{"compound": "Cu2AgNi", "space_group": "R-3m", "system": "(11-20) facet, 7.9 Å thick film", "method": "HSE06 hybrid DFT", "net magnetic moment μ [Bohr magnetons per atom]": 0.23}
{"compound": "IrFe4", "system": "(110) thin film, thickness ≈ 9 Å, indexed as {310} in the underlying cubic cell, Ru substituted for the outermost Fe", "method": "HSE06 hybrid DFT", "net magnetic moment μ [Bohr magnetons per atom]": 2.34}